Simulation summary

Task: estimate the RPBE ΔSCF on r2SCAN+rVV10 geometries result for a surface Ti atom (bonded to 5 N, and to Si of the adsorbate; level with the adsorbate-free surface's top heavy atom) beside the adsorbed product of the step SiH(NMe2)3 → SiH(NMe2)2* + NMe2* on clean (100)-oriented TiN surface (coverage 0.86 per nm²) (remark: its lab check passed, but had no case like this; the program warned about the relaxation's electronic state; its calibration, in a metal, may not carry over; the product may have lower forms).
Answer: binding energy of the Ti 2p3/2 photoemission line (zero at the Fermi level, calibrated using one measured line) 454.74 eV